First-principles data

At the HSE06 on r2SCAN geometries level, a Ga atom (bonded to 4 O; 3.13 Å from the defect) at an O vacancy holding two H (charge +2; as one H on metal and a hydroxyl; the missing O was bonded to 2 Ga and 1 Zn; nearest metals Zn at 1.7 Å, Ga at 1.8 Å, Ga at 3.0 Å, Ga at 3.1 Å and Ga at 3.6 Å) in amorphous oxide of Ga and Zn in the atomic ratio 1:1 (remark: such values missed their lab check; a learned potential made the glass; includes a lasting rearrangement of the glass) shows a quadrupole coupling C_Q of ⁷¹Ga of -23.7 MHz.
According to HSE06 on r2SCAN geometries, a Ga atom (bonded to 4 O; 3.31 Å from the defect) at an O vacancy holding two H (charge 0; as two H on metals; the missing O was bonded to 3 Ga; nearest metals Ga at 1.7 Å, Ga at 1.9 Å, Ga at 2.3 Å, Ga at 3.3 Å and Ga at 3.4 Å) in amorphous oxide of Ga and Zn in the atomic ratio 5:1 (remark: such values missed their lab check; a learned potential made the glass) has a quadrupole coupling C_Q of ⁷¹Ga of -20.5 MHz.
At the HSE06 on r2SCAN geometries level, a Ga atom (bonded to 4 O; 1.78 Å from the defect) at an O vacancy (charge +2; the missing O was bonded to 1 In and 2 Ga; nearest metals Ga at 1.8 Å, Ga at 2.3 Å, In at 2.5 Å, In at 3.1 Å and In at 3.4 Å) in amorphous oxide of In and Ga in the atomic ratio 1:1 (remark: such values missed their lab check; a learned potential made the glass) shows a quadrupole coupling C_Q of ⁷¹Ga of 9.8 MHz.
According to LAK on r2SCAN geometries, a Ga atom (bonded to 4 O; 2.92 Å from the defect) at an O vacancy holding one H (charge -1; as H on metal; the missing O was bonded to 1 In, 2 Ga and 1 Zn; nearest metals Zn at 1.9 Å, Ga at 1.9 Å, In at 2.5 Å, Ga at 2.9 Å and Ga at 3.1 Å) in amorphous InGaZnO$_4$ (a-InGaZnO$_4$) (remark: such values missed their lab check; a learned potential made the glass; it may ionize in a larger cell; metals trap two of the electrons, and in HSE06 such forms are almost never as stable as charge +1; includes a lasting rearrangement of the glass) has a quadrupole coupling C_Q of ⁷¹Ga of 16.6 MHz.
At the r²SCAN level, a Ga atom (bonded to 4 O at 1.83 to 1.88 Å) (the lower in coupling of 2 such) in amorphous oxide of Ga and Zn in the atomic ratio 1:2 (defect-free, melt-quenched sample 6) (remark: such values missed their lab check; a learned potential made the glass) shows a quadrupole coupling C_Q of ⁷¹Ga of -12.5 MHz and a field-gradient asymmetry η of 0.42.
According to r²SCAN, a Ga atom (bonded to 5 O; 3.93 Å from the defect) at an O vacancy (charge 0; the missing O was bonded to 1 In, 2 Ga and 1 Zn; nearest metals In at 1.6 Å, Ga at 1.7 Å, Ga at 2.3 Å, Zn at 2.8 Å and Ga at 3.4 Å) in amorphous mixed oxide of indium, gallium and zinc in the atomic proportions 2:3:1 (remark: such values missed their lab check; a learned potential made the glass) has a quadrupole coupling C_Q of ⁷¹Ga of -13.2 MHz and a field-gradient asymmetry η of 0.67.
According to HSE06 on r2SCAN geometries, a Ga atom (neighbours O at 1.90, 1.91, 1.97 and 2.02 Å; H at 1.72 Å; nearest metal Ga at 3.11 Å; 1.72 Å from the defect) at an O vacancy with one H 4.4 Å away (charge +1; as H on metal; the missing O was bonded to 1 In and 2 Ga; the metals nearest to the vacant site are Ga at 2.1 Å, Ga at 2.5 Å, In at 2.7 Å, In at 3.1 Å and Ga at 3.2 Å) in amorphous oxide of In and Ga in the atomic ratio 2:1 (remark: such values missed their lab check; a learned potential made the glass) has a quadrupole coupling C_Q of ⁷¹Ga of 13.8 MHz and a field-gradient asymmetry η of 0.20.
At the r²SCAN level, a Ga atom (bonded to 4 O; 2.25 Å from the defect) at interstitial H (charge +1; as a hydroxyl; nearest metals Ga at 2.3 Å, Ga at 2.5 Å, Ga at 2.5 Å, Ga at 2.7 Å and Ga at 3.2 Å) in amorphous oxide of In and Ga in the atomic ratio 1:5 (remark: such values missed their lab check; a learned potential made the glass) shows a quadrupole coupling C_Q of ⁷¹Ga of -23.0 MHz and a field-gradient asymmetry η of 0.46.